Calculated properties

| Crystal | Symmetry | Case | Method | Mean nearest-neighbor separation [Å] | Slab thickness between the outermost nuclei [Å] | Shortest interatomic distance [Å] |
|---|---|---|---|---|---|---|
| EuPdGe3 | I4mm | (100) surface, 6.6 Å film | GGA-PBEsol | 2.606 | 4.685 | 2.406 |